With LAK, we obtain for Pt₃O₈ (space group R3̄) a calculated band gap of 0.0 eV.